First-principles data

1. bulk solid phase of ScF$_{3}$ (Pm-3m), etch reaction ScF3(s) + 2 HBr(g) → ScFBr2(g) + 2 HF(g): RPBE//r²SCAN+rVV10 (remark: only r2SCAN+rVV10 has a lab check's verdict) overall ΔE per removed atom 2.74 eV
2. Co(0001) with an adatom, reaction Co* + 3 PF3(g) → Co(PF3)3(g) at the added Co atom (originally bonded to 3 Co), 1.31 nm² cell: r²SCAN+rVV10 (remark: not checked against measurements) overall ΔE per removed atom -0.66 eV
3. bulk solid phase of LaF$_{3}$ (P-3c1), etch reaction LaF3(s) + Hdmae(g) → LaF2(dmae)(g) + HF(g) (dmae = 2-dimethylaminoethoxide): RPBE//r²SCAN+rVV10 (remark: only r2SCAN+rVV10 has a lab check's verdict) overall ΔE per removed atom 2.75 eV
4. HfF$_{4}$(100) with a single extra HfF$_{4}$ formula unit, reaction Hf* + 4 F* + 4 Sn(acac)2(g) → Hf(acac)4(g) + 4 SnF(acac)(g) at the added Hf atom (originally bonded to 6 F), 1.52 nm² cell: RPBE//r²SCAN+rVV10 (remark: r2SCAN+rVV10 missed its lab check on which materials etch) overall ΔE per removed atom -0.50 eV
5. fluorinated β-Ga2O3(010), with 11.6 F per nm², reaction Ga* + 3 F* + 2 PEt3(g) → Ga vacancy + GaF3(PEt3)2(g) at a top Ga atom (originally bonded to 3 F and 2 O), 1.37 nm² cell: ωB97M-V//r²SCAN+rVV10 (remark: not checked against measurements; the surface is metastable, as it has a lower form) overall ΔE per removed atom 2.33 eV
6. glassy AlF$_{3}$, reaction Al* + 3 F* + 3 HCl(g) → Al vacancy + AlCl3(g) + 3 HF(g) at a top Al atom (originally bonded to 5 F), 1.39 nm² cell: rev-vdW-DF2//r²SCAN+rVV10 (remark: r2SCAN+rVV10 missed its lab check on which materials etch; one site of one small amorphous model) overall ΔE per removed atom 4.41 eV
7. amorphous ZrF4, reaction Zr* + 4 F* + 2 Al(CH3)3(g) → Zr vacancy + ZrF2(CH3)2(g) + 2 AlF(CH3)2(g) at a top Zr atom (originally bonded to 6 F), 1.39 nm² cell: rev-vdW-DF2//r²SCAN+rVV10 (remark: r2SCAN+rVV10 missed its lab check on which materials etch; one site of one small amorphous model) overall ΔE per removed atom 2.96 eV
8. surface-fluorinated monoclinic ZrO$_{2}$(-111) (F coverage: 18.0 atoms/nm²), reaction Zr* + 4 F* + 3 HNMe2(g) → Zr vacancy + ZrF(NMe2)3(g) + 3 HF(g) at a top Zr atom (originally bonded to already come out onto the surface, 6.4 Å from its site, and has 6 F), in a rebuilt form of the surface, 1.33 nm² cell: r²SCAN+rVV10 (remark: this method missed its lab check on which materials etch; the surface has many rebuilt forms, and lower ones may exist; the surface is metastable, as it has a lower form) overall ΔE per removed atom 6.07 eV
9. surface-fluorinated α-Al$_{2}$O$_{3}$(0001), 10.2 F nm⁻², reaction Al* + 3 F* + Ga(NMe2)3(g) → Al vacancy + AlF2(NMe2)(g) + GaF(NMe2)2(g) at a top Al atom (originally bonded to 3 F and 3 O), in a rebuilt form of the surface, 1.37 nm² cell: RPBE//r²SCAN+rVV10 (remark: r2SCAN+rVV10 missed its lab check on which materials etch; the starting site has a lower form; the surface has many rebuilt forms, and lower ones may exist) overall ΔE per removed atom 2.86 eV
10. bulk GaF3 (R-3c), etch reaction GaF3(s) + C2H6(g) → GaF2(C2H5)(g) + HF(g): HSE06-D3(BJ)//r²SCAN+rVV10 (remark: only r2SCAN+rVV10 has a lab check's verdict) overall ΔE per removed atom 3.03 eV
11. non-crystalline HfO$_{2}$ with 6.7 F atoms per square nanometre, reaction Hf* + 4 F* + HCl(g) → Hf vacancy + HfF3Cl(g) + HF(g) at a top Hf atom (originally bonded to 5 F and 1 O), 1.19 nm² cell: RPBE//r²SCAN+rVV10 (remark: r2SCAN+rVV10 missed its lab check on which materials etch; one patch of a glass that a learned potential made; the surface is metastable, as it has a lower form) overall ΔE per removed atom 1.73 eV
12. bulk solid phase of SnF$_{4}$ (I4/mmm), etch reaction SnF4(s) + HI(g) → SnF3I(g) + HF(g): r²SCAN+rVV10 overall ΔE per removed atom 1.38 eV